First-principles data

[DFT-r2SCAN] orthorhombic Pb3ZrTi2O9 (Pmm2, #25): Ti 3d orbital occupancy per atom = 2.0, normalized first moment of the occupied Ti 3d projected density of states about the VBM = -3.48 eV, O 2p orbital occupancy per atom = 4.9, normalized first moment of the occupied O 2p projected density of states about the VBM = -2.68 eV
[DFT-r2SCAN] tetragonal RaAc2PdO5 (P4/mbm, #127): Pd 4d orbital occupancy per atom = 8.5, normalized first moment of the occupied Pd 4d projected density of states about the VBM = -2.11 eV, Ac 6d orbital occupancy per atom = 1.1, normalized first moment of the occupied Ac 6d projected density of states about the VBM = -2.66 eV, Ac 5f orbital occupancy per atom = 0.5, normalized first moment of the occupied Ac 5f projected density of states about the VBM = -2.08 eV
[DFT-r2SCAN] orthorhombic TaCuGe (Pnma, #62): Ta 5d orbital occupancy per atom = 4.2, mean energy of the filled tantalum 5d states measured from the Fermi level = -2.91 eV, Cu 3d orbital occupancy per atom = 9.7, mean energy of the filled copper 3d states measured from the Fermi level = -4.25 eV, Ge 4s orbital occupancy per atom = 1.3, mean energy of the filled germanium 4s states measured from the Fermi level = -10.45 eV
[DFT-r2SCAN] ZrCu6Ga6 (Immm): Zr 4d orbital occupancy per atom = 3.3, mean energy of the filled zirconium 4d states measured from the Fermi level = -2.23 eV, Cu 3d orbital occupancy per atom = 9.7, mean energy of the filled copper 3d states measured from the Fermi level = -3.69 eV, Ga 4s orbital occupancy per atom = 1.2, mean energy of the filled gallium 4s states measured from the Fermi level = -6.85 eV
[DFT-r2SCAN] tetragonal Ba2Pd3AuIn4 (P-4m2, #115): Ba 5p orbital occupancy per atom = 6.0, mean energy of the filled barium 5p states measured from the Fermi level = -13.71 eV, Pd 4d orbital occupancy per atom = 9.4, mean energy of the filled palladium 4d states measured from the Fermi level = -2.88 eV, Au 5d orbital occupancy per atom = 9.7, mean energy of the filled gold 5d states measured from the Fermi level = -4.84 eV
[DFT-r2SCAN] hexagonal LaFe3Al2 (P6/mmm, #191): Al 3p orbital occupancy per atom = 2.4, mean energy of the filled aluminum 3p states measured from the Fermi level = -2.92 eV
[DFT-r2SCAN] CaSc5Ag6 (Immm): Sc 3d orbital occupancy per atom = 1.9, mean energy of the filled scandium 3d states measured from the Fermi level = -1.68 eV, Ag 4d orbital occupancy per atom = 9.8, mean energy of the filled silver 4d states measured from the Fermi level = -5.31 eV
[r2SCAN+rVV10] triclinic C14H10O2 (P-1, #2): C 2p orbital occupancy per atom = 2.8, normalized first moment of the occupied C 2p projected density of states about the VBM = -4.87 eV, H 1s orbital occupancy per atom = 0.7, normalized first moment of the occupied H 1s projected density of states about the VBM = -5.50 eV, O 2p orbital occupancy per atom = 4.4, normalized first moment of the occupied O 2p projected density of states about the VBM = -4.12 eV
[DFT-r2SCAN] monoclinic Yb5Re2O12 (C2/m, #12): Yb 5d orbital occupancy per atom = 1.1, mean energy of the filled ytterbium 5d states measured from the Fermi level = -4.34 eV, Yb 4f orbital occupancy per atom = 13.2, mean energy of the filled ytterbium 4f states measured from the Fermi level = -1.75 eV, Re 5d orbital occupancy per atom = 4.4, mean energy of the filled rhenium 5d states measured from the Fermi level = -5.52 eV
[DFT-r2SCAN] hexagonal MnZn15 (P-6m2, #187): Mn 3d orbital occupancy per atom = 5.9, mean energy of the filled manganese 3d states measured from the Fermi level = -2.95 eV, Zn 3d orbital occupancy per atom = 10, mean energy of the filled zinc 3d states measured from the Fermi level = -8.12 eV
[r2SCAN+rVV10] triclinic C8H9I3O2Te (P-1, #2): Te 5s orbital occupancy per atom = 1.8, normalized first moment of the occupied Te 5s projected density of states about the VBM = -11.32 eV, Te 5p orbital occupancy per atom = 3.2, normalized first moment of the occupied Te 5p projected density of states about the VBM = -3.57 eV, I 5p orbital occupancy per atom = 5.1, normalized first moment of the occupied I 5p projected density of states about the VBM = -1.52 eV
[r2SCAN+U] orthorhombic CuPdO2 (Pmmm, #47): Cu 3d orbital occupancy per atom = 9.3, mean energy of the filled copper 3d states measured from the Fermi level = -5.02 eV, Pd 4d orbital occupancy per atom = 8.5, mean energy of the filled palladium 4d states measured from the Fermi level = -3.15 eV, O 2p orbital occupancy per atom = 5.0, mean energy of the filled oxygen 2p states measured from the Fermi level = -5.43 eV
[r2SCAN+rVV10] monoclinic XeNO3F (P2_1/c, #14): F 2p orbital occupancy per atom = 5.5, normalized first moment of the occupied F 2p projected density of states about the VBM = -2.70 eV
[DFT-r2SCAN] tetragonal Sc4Ag3Ga (P4/mmm, #123): Sc 3d orbital occupancy per atom = 1.9, mean energy of the filled scandium 3d states measured from the Fermi level = -1.83 eV, Ag 4d orbital occupancy per atom = 9.7, mean energy of the filled silver 4d states measured from the Fermi level = -5.39 eV, Ga 4s orbital occupancy per atom = 1.3, mean energy of the filled gallium 4s states measured from the Fermi level = -6.60 eV
[DFT-r2SCAN] tetragonal YScSb (P4/nmm, #129): Sb 5p orbital occupancy per atom = 3.9, mean energy of the filled antimony 5p states measured from the Fermi level = -3.24 eV
[r2SCAN+rVV10] rhombohedral LaIn4SnS8 (R3m, #160): Sn 5s orbital occupancy per atom = 1.8, mean energy of the filled tin 5s states measured from the Fermi level = -6.11 eV, Sn 5p orbital occupancy per atom = 1.7, S 3p orbital occupancy per atom = 4.6, mean energy of the filled sulfur 3p states measured from the Fermi level = -3.68 eV
[r2SCAN+rVV10] rhombohedral Cd4TeSe3 (R3m, #160): Cd 4d orbital occupancy per atom = 10, normalized first moment of the occupied Cd 4d projected density of states about the VBM = -8.42 eV, Te 5s orbital occupancy per atom = 1.9, normalized first moment of the occupied Te 5s projected density of states about the VBM = -10.86 eV, Te 5p orbital occupancy per atom = 5.1, normalized first moment of the occupied Te 5p projected density of states about the VBM = -2.05 eV
[r2SCAN+U] trigonal CdCoTeO6 (P-31c, #163): Te 5p orbital occupancy per atom = 1.2, normalized first moment of the occupied Te 5p projected density of states about the VBM = -5.29 eV, O 2p orbital occupancy per atom = 5.0, normalized first moment of the occupied O 2p projected density of states about the VBM = -2.67 eV
[DFT-r2SCAN] rhombohedral Na3In3SnS8 (R-3m, #166): In 5s orbital occupancy per atom = 0.9, normalized first moment of the occupied In 5s projected density of states about the VBM = -5.52 eV, In 5p orbital occupancy per atom = 1.5, Sn 5s orbital occupancy per atom = 1.1, normalized first moment of the occupied Sn 5s projected density of states about the VBM = -7.16 eV, Sn 5p orbital occupancy per atom = 2.0
[DFT-r2SCAN] CaMnP2 (Pnma): Mn 3d orbital occupancy per atom = 5.6, mean energy of the filled manganese 3d states measured from the Fermi level = -3.36 eV, P 3p orbital occupancy per atom = 4.1, mean energy of the filled phosphorus 3p states measured from the Fermi level = -3.35 eV
[DFT-r2SCAN] CaAu2Zn2 (I4/mmm): Au 5d orbital occupancy per atom = 9.8, mean energy of the filled gold 5d states measured from the Fermi level = -4.99 eV, Zn 3d orbital occupancy per atom = 10, mean energy of the filled zinc 3d states measured from the Fermi level = -7.61 eV
[DFT-r2SCAN] hexagonal Ta3AsTe3 (P6_3/m, #176): Te 5s orbital occupancy per atom = 1.8, mean energy of the filled tellurium 5s states measured from the Fermi level = -12.12 eV, Te 5p orbital occupancy per atom = 4.2, mean energy of the filled tellurium 5p states measured from the Fermi level = -3.90 eV
[DFT-r2SCAN] monoclinic PbPdF5 (C2/c, #15): Pb 6s orbital occupancy per atom = 1.9, normalized first moment of the occupied Pb 6s projected density of states about the VBM = -5.19 eV, Pb 6p orbital occupancy per atom = 0.6, normalized first moment of the occupied Pb 6p projected density of states about the VBM = -4.08 eV, Pd 4d orbital occupancy per atom = 7.9, normalized first moment of the occupied Pd 4d projected density of states about the VBM = -2.82 eV
[r2SCAN+rVV10] triclinic C13H12Br2N4OZn (P-1, #2): N 2p orbital occupancy per atom = 3.3, normalized first moment of the occupied N 2p projected density of states about the VBM = -4.94 eV, H 1s orbital occupancy per atom = 0.6, normalized first moment of the occupied H 1s projected density of states about the VBM = -6.13 eV, Br 4p orbital occupancy per atom = 5.7, normalized first moment of the occupied Br 4p projected density of states about the VBM = -1.31 eV